First-principles data

Formula; Symmetry; Theory; Result
C9H12N4O; P-1; r2SCAN+rVV10; "2p orbital population per C atom (occupied states) 2.7; mean energy of the filled carbon 2p states measured from the valence band edge -5.32 eV; 1s orbital population per H atom (occupied states) 0.7; mean energy of the filled hydrogen 1s states measured from the valence band edge -5.62 eV; 2p orbital population per O atom (occupied states) 4.7; mean energy of the filled oxygen 2p states measured from the valence band edge -3.42 eV"
trigonal Br6NiZr; P-31m, trigonal; r2SCAN+U+rVV10; "3d orbital population per Ni atom (occupied states) 8.3; mean energy of the filled nickel 3d states measured from the valence band edge -3.54 eV; 4d orbital population per Zr atom (occupied states) 2.5; 4p orbital population per Br atom (occupied states) 5.3; mean energy of the filled bromine 4p states measured from the valence band edge -1.76 eV"
tetragonal GeNb9Ni4; I4/mcm, tetragonal; r²SCAN; "4p orbital population per Ge atom (occupied states) 2.9; barycentre of the filled part of the Ge 4p band referenced to the Fermi energy -3.91 eV"
monoclinic GaH2O10P3; P21/c, monoclinic; r²SCAN; "4s orbital population per Ga atom (occupied states) 0.5; mean energy of the filled gallium 4s states measured from the valence band edge -7.28 eV; 4p orbital population per Ga atom (occupied states) 0.8; mean energy of the filled gallium 4p states measured from the valence band edge -5.05 eV; 1s orbital population per H atom (occupied states) 0.4; mean energy of the filled hydrogen 1s states measured from the valence band edge -7.24 eV"
monoclinic BrI3Tc; P21/m, monoclinic; r2SCAN+rVV10; "4d orbital population per Tc atom (occupied states) 5.6; mean energy of the filled technetium 4d states measured from the valence band edge -3.08 eV; 5p orbital population per I atom (occupied states) 5.1; mean energy of the filled iodine 5p states measured from the valence band edge -2.37 eV; 4p orbital population per Br atom (occupied states) 5.4; mean energy of the filled bromine 4p states measured from the valence band edge -2.18 eV"
orthorhombic GaMnV2; Immm, orthorhombic; r²SCAN; "3d orbital population per V atom (occupied states) 4.0; barycentre of the filled part of the V 3d band referenced to the Fermi energy -1.32 eV; 3d orbital population per Mn atom (occupied states) 5.7; barycentre of the filled part of the Mn 3d band referenced to the Fermi energy -2.27 eV; 4s orbital population per Ga atom (occupied states) 1.2; barycentre of the filled part of the Ga 4s band referenced to the Fermi energy -7.02 eV"
orthorhombic AgRb2Te4V; Fddd, orthorhombic; r2SCAN+rVV10; "5s orbital population per Te atom (occupied states) 1.8; mean energy of the filled tellurium 5s states measured from the valence band edge -10.54 eV; 5p orbital population per Te atom (occupied states) 4.7; mean energy of the filled tellurium 5p states measured from the valence band edge -1.94 eV"
tetragonal AgBaBi2; P4/nmm, tetragonal; r2SCAN+rVV10; "6p orbital population per Bi atom (occupied states) 3.9; barycentre of the filled part of the Bi 6p band referenced to the Fermi energy -1.77 eV"
monoclinic BaGa2Ni3; C2/m, monoclinic; r²SCAN; "4p orbital population per Ga atom (occupied states) 2.6; barycentre of the filled part of the Ga 4p band referenced to the Fermi energy -2.82 eV"
tetragonal Au5LaY4; P4/mmm, tetragonal; r²SCAN; "5d orbital population per La atom (occupied states) 2.3; barycentre of the filled part of the La 5d band referenced to the Fermi energy -2.19 eV; 4f orbital population per La atom (occupied states) 0.2; barycentre of the filled part of the La 4f band referenced to the Fermi energy -1.88 eV; 4d orbital population per Y atom (occupied states) 2.1; barycentre of the filled part of the Y 4d band referenced to the Fermi energy -2.65 eV"
Ba6Hf5S16; I4/mmm; r2SCAN+rVV10; "5p orbital population per Ba atom (occupied states) 6.0; mean energy of the filled barium 5p states measured from the valence band edge -12.70 eV; 5d orbital population per Hf atom (occupied states) 2.8; 3p orbital population per S atom (occupied states) 5.0; mean energy of the filled sulfur 3p states measured from the valence band edge -2.36 eV"
orthorhombic Ag2La7Ru2; Cmmm, orthorhombic; r²SCAN; "4d orbital population per Ag atom (occupied states) 9.8; barycentre of the filled part of the Ag 4d band referenced to the Fermi energy -4.84 eV"